Calculated properties

- NH<sub>3</sub>(ads) on CO-precovered Ir(111) with a CO areal density of 7.8 × 10^14 cm⁻², slab cell with a surface area of 1.03 nm²: RPBE//rev-vdW-DF2 (remark: the same calculation in rev-vdW-DF2 missed its lab check on clean surfaces) energy of adsorption (negative = exothermic) -0.08 eV, change in E<sub>ads</sub> with respect to the pristine surface (positive = less strongly bound) 0.65 eV
- atomic Cl adsorbed on Si-terminated IrSi(011) (axes b < a < c) precovered with 8.9 Cl per nm², 1.57 nm² cell: r2SCAN+rVV10//rev-vdW-DF2 (remark: the same calculation in rev-vdW-DF2 missed its lab check on clean surfaces) energy of adsorption (negative = exothermic) -2.65 eV, change in E<sub>ads</sub> with respect to the pristine surface (positive = less strongly bound) 1.15 eV
- SiI3N(CH3)2 adsorbed on Si/Ti-terminated C54-TiSi2(131) (axes a < b < c): r2SCAN+rVV10//rev-vdW-DF2 (remark: the same calculation in rev-vdW-DF2 missed its lab check; an adsorbed state has a lower form, perhaps behind a barrier; some starts fell apart, so it may be short-lived) energy of adsorption (negative = exothermic) -1.77 eV, formation energy with gas-phase CH<sub>4</sub>, NH<sub>3</sub>, SiH<sub>4</sub>, HI and H<sub>2</sub> molecules as reference -2.30 eV
- OH adsorbed on β-Si3N4(10-10) with 4.5 NH2 and 4.5 NH per nm², coverage 0.76 per nm², intact: ωB97M-V//r2SCAN+rVV10 (remark: not checked against measurements; at best metastable, as a reacted form is lower in r2SCAN+rVV10; a bond of the surface opens) adsorption energy, defined as E(adsorbate/surface) − E(surface) − E(free adsorbate) -0.84 eV